Ge2 S1 Te3 Y6 (space group C2/m) by r2SCAN+rVV10 => resistivity–mean free path product along the worst axis 41.4 ×10⁻¹⁶ Ω m²
F8 Hg2 Li1 Sr1 (space group P-1) by DFT (r2SCAN) => resistivity–mean free path product along the worst axis 227 ×10⁻¹⁶ Ω m², transport spin polarization P_t -100 %
C₄H₁₄N₂O₇S₂Zn (space group P-1) by hybrid DFT (HSE06) => computed band gap 6.25 eV
Ag2 Al2 Y1 (space group I4/mmm) by DFT (r2SCAN) => DOS(E_F) 0.44 per eV per atom
Cu1 Ga1 Ir1 Ti1 (space group F-43m) by DFT (r2SCAN) => real dielectric function ε_1(633 nm) 5.0, imaginary part of the relative permittivity at 633 nm 29
Sc1 Te2 Y1 (space group R-3m) by r2SCAN+rVV10 => reflectance (λ = 450 nm) 17 %, reflectance (λ = 550 nm) 16 %, reflectance (λ = 633 nm) 42 %, reflectance (λ = 650 nm) 46 %
As4 Ba2 Cu3 Mg1 (space group P-4m2) by DFT (r2SCAN) => plasma frequency ω_p 4.01 eV, root mean square (RMS) electron velocity on the Fermi surface 9.11 ×10⁵ m/s, ρλ 30.4 ×10⁻¹⁶ Ω m², minimum plasma frequency 0.81 eV, largest principal plasma frequency 4.88 eV, electrical resistivity times electron mean free path (ρ·λ) for transport along the best axis 21.0 ×10⁻¹⁶ Ω m²
Mg1 Nb1 Rh2 (space group I4/mmm) by DFT (r2SCAN) => magnitude of C_Q(Nb) 9.56 MHz, highest NQR transition frequency for Nb 1.59 MHz, principal component of the electric field gradient at the rhodium site 0.59 ×10²¹ V/m², η of the EFG at Rh 0.00
Co1 Er1 Ga5 (space group P4/mmm) by DFT (r2SCAN) => real dielectric function ε_1(633 nm) 7.9, imaginary part of the relative permittivity at 633 nm 23
Na2 O4 P1 Rb1 (space group I-42m) by DFT (r2SCAN) => magnitude of C_Q(Na) 4.11 MHz, highest NQR transition frequency for Na 2.05 MHz, principal component of the electric field gradient at the phosphorus site -0.046 ×10²¹ V/m², η of the EFG at P 0.00, principal component of the electric field gradient at the oxygen site 8.24 ×10²¹ V/m², η of the EFG at O 0.05
La2 Mn1 Rh4 Sb3 (space group P-4m2) by DFT (r2SCAN) => magnitude of C_Q(Mn) 25.7 MHz, highest NQR transition frequency for Mn 7.69 MHz
Tb3CrSe6 (space group Pnnm) by DFT (r2SCAN) (remark: 4f levels left out) => computed band gap 0.49 eV
Al1 Ca2 Ge2 (space group P4/mbm) by DFT (r2SCAN) => absorption cross section per particle volume (C_abs/V) for a small sphere immersed in water, 400 to 700 nm 13 μm²/μm³, absorption cross section per particle volume (C_abs/V) for a small sphere immersed in water, 700 to 1350 nm 6.3 μm²/μm³
X1-Y₂SiO₅ by DFT (r2SCAN) => hole mass along the b-axis 1.8 mₑ, hole effective mass at 2° from the c axis 3.5 mₑ
In2 La1 Sc1 (space group P4/mmm) by DFT (r2SCAN) => hyperbolic spectral bandwidth Δ(ħω) 0.00 eV, average interband ε₂ between 800 and 2500 nm 35
Ca1 O9 Sr2 Ti3 (space group Fmm2) by r2SCAN + SOC => band gap E_g including spin-orbit coupling (r2SCAN) 2.49 eV